Calculations on CaGaPO [P3m1] with DFT (PBEsol) (remark: without LO-TO splitting) yield a highest zone-center phonon frequency of 537 cm-1. Calculations on V3PdN [Pm-3m, no. 221] with DFT (PBEsol) (remark: without LO-TO splitting) yield a highest zone-center phonon frequency of 736 cm-1. Calculations on AgZnPO4 [I-4, no. 82] (-0.8% (001) biaxial strain) with DFT (PBEsol) (remark: without LO-TO splitting) yield a highest zone-center phonon frequency of 989 cm-1. With HSE06 hybrid DFT, we obtain for YPd2Al [P6_3/mmc, no. 194] (+1.12% shear deformation between [11-20] and [1-100]) (remark: without LO-TO splitting) a highest zone-center phonon frequency of 285 cm-1. With rev-vdW-DF2, we obtain for BiP5 [Cm, no. 8] (remark: without LO-TO splitting) a highest zone-center phonon frequency of 423 cm-1. Calculations on GdIr2Ga2 [I4/mmm] with r2SCAN meta-GGA (remark: without LO-TO splitting) yield a highest zone-center phonon frequency of 260 cm-1. Calculations on Ti3PtB4 [Pmmm] with PET-OMat-S (machine-learned potential) (remark: without LO-TO splitting) yield a highest zone-center phonon frequency of 843 cm-1. Calculations on Ga3AlPAs3 [Pmm2, no. 25] (uniaxial strain ∥ [010]: -0.75%) with DFT (PBEsol) (remark: without LO-TO splitting) yield a highest zone-center phonon frequency of 412 cm-1. With r2SCAN meta-GGA, we obtain for NiAuSn [I4/mmm, no. 139] (remark: without LO-TO splitting) a highest zone-center phonon frequency of 199 cm-1. With HSE06 hybrid DFT, we obtain for ZrAg5 [Cmmm] (remark: without LO-TO splitting) a highest zone-center phonon frequency of 161 cm-1. With vdW-DF3-opt1, we obtain for NaIBr2 [P6_3/mmc, no. 194] (remark: without LO-TO splitting) a highest zone-center phonon frequency of 210 cm-1. Calculations on Ge5SSeTe3 [R3m, no. 160] with DFT (PBEsol) (remark: doubtful: it relaxed to a cell whose proportions differ from the given one's by over 8%; without LO-TO splitting) yield a highest zone-center phonon frequency of 295 cm-1. With SevenNet-0+D3(BJ) (machine-learned potential), we obtain for ilmenite NaNbO3 (remark: without LO-TO splitting) a highest zone-center phonon frequency of 772 cm-1. Calculations on Al2SbBi [I-42d, no. 122] with r2SCAN meta-GGA (remark: without LO-TO splitting) yield a highest zone-center phonon frequency of 332 cm-1. Calculations on Li4ZrS4 [I-42m, no. 121] with optB88-vdW (remark: without LO-TO splitting) yield a highest zone-center phonon frequency of 458 cm-1. Calculations on TiGe [P-6m2, no. 187] with HISS (remark: without LO-TO splitting) yield a highest zone-center phonon frequency of 349 cm-1. With DFT-LDA, we obtain for CCl2F2 [Fdd2, no. 43] (remark: doubtful: it relaxed to a cell whose proportions differ from the given one's by over 8%; without LO-TO splitting) a highest zone-center phonon frequency of 1099 cm-1. With DFT (PBEsol), we obtain for Ta3MoAs4 [C2, no. 5] (remark: without LO-TO splitting) a highest zone-center phonon frequency of 283 cm-1. With DFT-LDA, we obtain for Ca2MgS3 [P-3m1, no. 164] (remark: without LO-TO splitting) a highest zone-center phonon frequency of 355 cm-1. With DFT-LDA, we obtain for KCdP [P6_3/mmc, no. 194] (remark: without LO-TO splitting) a highest zone-center phonon frequency of 293 cm-1. With DFT (PBEsol), we obtain for La6IrO12 [R-3] (+1.6% uniaxial strain along [0001]) (remark: without LO-TO splitting) a highest zone-center phonon frequency of 649 cm-1. With PET-OMat-S+D3(BJ) (machine-learned potential), we obtain for Ba2LaRuO6 [R-3, no. 148] (uniaxial strain ∥ [0001]: +2%) (remark: not the ground state; without LO-TO splitting) a highest zone-center phonon frequency of 720 cm-1. With DFT (PBEsol), we obtain for Sc3N2 [P-3m1, no. 164] (+1% (0001) biaxial strain) (remark: without LO-TO splitting) a highest zone-center phonon frequency of 531 cm-1. Calculations on MoPd6Zn [P4/mmm, no. 123] with DFT (PBEsol) (remark: without LO-TO splitting) yield a highest zone-center phonon frequency of 230 cm-1. With r2SCAN+rVV10, we obtain for CdPbSSe [P-6m2, no. 187] (in the MgPbSSe lattice) (remark: without LO-TO splitting) a highest zone-center phonon frequency of 260 cm-1. With DFT (PBEsol), we obtain for Li2CdSnBr6 [R3, no. 146] (remark: without LO-TO splitting) a highest zone-center phonon frequency of 241 cm-1. Calculations on B5N3PAs [Imm2, no. 44] (+0.75% shear deformation between [001] and [100]) with PET-OMAD-S (machine-learned potential) (remark: without LO-TO splitting) yield a highest zone-center phonon frequency of 1008 cm-1. Calculations on CsRb2P [Fm-3m] with HSE06 hybrid DFT (remark: without LO-TO splitting) yield a highest zone-center phonon frequency of 103 cm-1. With r2SCAN meta-GGA, we obtain for B5N2As3 [R3m, no. 160] (at 3 GPa) (remark: without LO-TO splitting) a highest zone-center phonon frequency of 1124 cm-1. With HSE06 hybrid DFT, we obtain for BaSrPt2Ge6 [Amm2, no. 38] (uniaxial strain ∥ [001]: -1.5%) (remark: without LO-TO splitting) a highest zone-center phonon frequency of 237 cm-1. Calculations on Fe7Pt [Im-3m, no. 229] with EAM (force field) (remark: without LO-TO splitting) yield a highest zone-center phonon frequency of 328 cm-1. Calculations on SiCl3 [R-3] with rVV10 (remark: without LO-TO splitting) yield a highest zone-center phonon frequency of 590 cm-1.